First-principles data

Crystal, Symmetry, System, Method, Remark, Result
CaZn2GaSi, I-4m2, -, PBEsol, -, ρλ along the c-axis 59.43 10⁻¹⁶ Ω m²
IrCuZn4, #123, -, PBEsol, -, ρλ along the c-axis 11.85 10⁻¹⁶ Ω m²
AlB2-type YB2, P6/mmm, -, PBEsol, -, ρλ along the c-axis 14.18 10⁻¹⁶ Ω m²
Pt3Ag2, #164, -, PBEsol, -, ρλ along the c-axis 11.56 10⁻¹⁶ Ω m²
Ru4GeSi, #123, -, PBEsol, -, ρλ along the c-axis 5.533 10⁻¹⁶ Ω m²
Pd2Al, #139, -, r²SCAN, -, ρλ along the c-axis 9.790 10⁻¹⁶ Ω m²
SrAuSn, #194, fixed BaAuSn cell, PBEsol, -, ρλ along the c-axis 27.02 10⁻¹⁶ Ω m²
Sr2Cu2GeSi, #99, -, r²SCAN, -, ρλ along the c-axis 118.0 10⁻¹⁶ Ω m²
BaAl2PtAu, #107, -, r²SCAN, -, ρλ along the c-axis 33.48 10⁻¹⁶ Ω m²
La2Pd2SiAs, #187, -, r²SCAN, -, ρλ along the c-axis 491.8 10⁻¹⁶ Ω m²
Sc2Si3Ge, #166, -, PBEsol, -, ρλ along the c-axis 9.952 10⁻¹⁶ Ω m²
Ti2Si, #129, -, PBEsol, -, ρλ along the c-axis 16.74 10⁻¹⁶ Ω m²; total energy with respect to the P-62m structure 49.34 meV per atom
WGeSi, #107, -, r²SCAN, -, ρλ along the c-axis 45.12 10⁻¹⁶ Ω m²
Nb2Cu, #140, -, PBEsol, -, ρλ along the c-axis 13.88 10⁻¹⁶ Ω m²
TaWTiC3, R3, -, r²SCAN, -, ρλ along the c-axis 9.224 10⁻¹⁶ Ω m²
Mg3Pt2Cu, #123, -, PBEsol, -, ρλ along the c-axis 10.78 10⁻¹⁶ Ω m²
TiRh4, #87, -, r²SCAN, -, ρλ along the c-axis 13.34 10⁻¹⁶ Ω m²
Ca2Sn2SiP, #99, -, r²SCAN, -, ρλ along the c-axis 56.47 10⁻¹⁶ Ω m²
TiRu2P2, #139, fixed ScRu2P2 cell, r²SCAN, -, ρλ along the c-axis 9.712 10⁻¹⁶ Ω m²
ScNb2Si, #123, -, r²SCAN, -, ρλ along the c-axis 13.99 10⁻¹⁶ Ω m²
La2CuAl3, #156, -, PBEsol, -, ρλ along the c-axis 32.29 10⁻¹⁶ Ω m²; Voigt-Reuss-Hill Poisson ratio ν_VRH 0.254; vL (polycrystal) 4.564 km s⁻¹; transverse acoustic velocity vT in polycrystalline form 2.622 km s⁻¹; Debye temperature derived from elastic moduli 305.4 K
GaAl5, P-3m1, -, r²SCAN, -, ρλ along the c-axis 5.657 10⁻¹⁶ Ω m²
Sr2Au2GeSi, P4mm, -, r²SCAN, -, ρλ along the c-axis 76.49 10⁻¹⁶ Ω m²
SrLa2Se3, #164, -, PBEsol, -, ρλ along the c-axis 65.37 10⁻¹⁶ Ω m²; Voigt-Reuss-Hill Poisson ratio ν_VRH 0.275; vL (polycrystal) 4.268 km s⁻¹; transverse acoustic velocity vT in polycrystalline form 2.378 km s⁻¹; Debye temperature derived from elastic moduli 259.6 K
Nb2AlC, R-3m, -, PBEsol, -, ρλ along the c-axis 13.21 10⁻¹⁶ Ω m²
MgSc2Ir, #123, fixed MgSc2Ni cell, PBEsol, -, ρλ along the c-axis 23.56 10⁻¹⁶ Ω m²
TaGaAs, P4/nmm, -, r²SCAN, -, ρλ along the c-axis 28.86 10⁻¹⁶ Ω m²
BaRh2Sb, R-3m, -, PBEsol, doubtful, ρλ along the c-axis 59.19 10⁻¹⁶ Ω m²
CdAg, #141, -, r²SCAN, -, ρλ along the c-axis 10.04 10⁻¹⁶ Ω m²
body-centered cubic vanadium, -, +0.75% uniaxial strain parallel to [111], BLYP, -, ρλ along the c-axis 3.489 10⁻¹⁶ Ω m²; total energy per atom referenced to zero strain 0.034 meV per atom; uniaxial stress (tension positive) 0.222 GPa
BaMgAg2Si, #119, -, r²SCAN, -, ρλ along the c-axis 34.04 10⁻¹⁶ Ω m²
MgGa2, #189, -, r²SCAN, -, ρλ along the c-axis 6.567 10⁻¹⁶ Ω m²